First-principles data

Task: estimate the r2SCAN result for In2PdCa (Cmcm).
Answer: bulk modulus 67 GPa